Simulation summary

## monoclinic ZrO2 (P21/c), Cl on O's site next to Ta on Zr's site, charge +1, spin 1/2, on the O site with 3 Zr at a mean 2.09 Å, about C1 symmetry, nucleus: O with 1 Ta at 2.03 Å and 3 Zr at 2.17 to 2.30 Å, 2.03 Å from the atom with the most spin
r2SCAN on HSE06 geometries results
remark: in a test radical the isotropic part was over 25% off the all-electron value
isotropic ¹⁷O hyperfine constant A_iso: -5.78 MHz
anisotropic part b of the ¹⁷O hyperfine interaction (A∥ = a_iso + 2b): -8.33 MHz

## Os2Al3 (I4/mmm), free-standing 1.5 nm diameter [100] nanowire, 40 atoms per repeat, as Al24Os16
PBEsol on rescaled r2SCAN geometries results
remark: functionals differ widely on its moments; its moments gain little, and may vanish with more k-points
max. site magnetic moment: 0.00 Bohr magnetons

## oxidative addition MoBr4(g) + H2O(g) → MoH(OH)Br4(g)
PW6B95-D3(BJ)//ωB97X-D3(BJ) results
remark: the same calculation in ωB97M-V missed its lab check on transition metals' reaction enthalpies; a species has a lower, rearranged form; the path may end in a higher isomer of the product
ΔH of reaction at 298 K: 109.9 kJ/mol

## F-43m GaSb with [Ge_Ga] = 1.1×10²¹ cm⁻³ (6.25% of Ga sites), periodic impurity array (q = 0), undoped r2SCAN+rVV10 latt. params., w/o SOC
LAK on r2SCAN geometries results
remark: not checked against measurements; the Fermi level is uncertain; the sampled k-points may miss some valleys
EF − EC: 0.596 eV

## Si(100)(2×1) with 0.5 ML NH2 and 0.5 ML H paired on each dimer, with NH2 confined to one side of the row, surface Si atom (bonded to H and Si, and to 2 O of the adsorbate; 0.8 Å below the adsorbate-free surface's top heavy atom) beside reacted RuO4 (split into ORu (on Si) and 3 × O (on Si)), surface coverage 0.85 nm⁻²
r2SCAN ΔSCF on r2SCAN+rVV10 geometries results
remark: its lab check passed, but had no case like this; other products may be lower
Si 2p3/2 binding energy (referenced to the vacuum level of the adsorbate-free surface, calibrated to one measured line): 104.97 eV
Si 2p3/2 binding energy shift relative to the substrate peak: 1.72 eV
initial-state contribution to the substrate-referenced silicon 2p3/2 binding-energy shift: 0.81 eV
final-state term of ΔEB(Si 2p3/2) relative to the substrate peak: 0.91 eV

## diamond(111), with one H on each top C atom, etch step (*C)3CH + HF(g) → (*C)3CF + H2(g) (HF replacing H), 0.88 nm² cell
r2SCAN+rVV10 results
remark: its k-points omit Γ, so the gap may be too wide
lowest unoccupied eigenvalue of the reacted slab, referenced to the vacuum level, with no gas-phase products present: -0.87 eV

## P-site-doped InP (F-43m) with 6.1×10²⁰ As atoms per cm³ (3.12% of that sublattice), periodic impurity array (q = 0), undoped r2SCAN+rVV10 latt. params., w/o SOC
r²SCAN results
remark: the same calculation in HSE06 missed its lab check
calculated Eg(doped) − Eg(undoped), taken between host-like band edges: -0.015 eV

## amorphous phase of In-Ga-Zn-O with 2:3:1 cation stoichiometry, O atom (of a hydroxyl; neighbours Ga at 1.91 Å (which has 4 O), Ga at 1.98 Å (5 O), In at 2.50 Å (6 O); H at 0.983 Å; 0.98 Å from the defect) at interstitial H (charge +1; as a hydroxyl; nearest metals Ga at 2.4 Å, Ga at 2.5 Å, Ga at 2.8 Å, Ga at 2.8 Å and In at 3.2 Å)
LAK with a full core hole on r2SCAN geometries results
remark: such values missed their lab check; a learned potential made the glass
O K-edge onset energy relative to that of the same atom in the defect-free cell: 2.56 eV
centre-of-gravity shift of the O K-edge absorption spectrum with respect to the same atom in the defect-free cell: 1.13 eV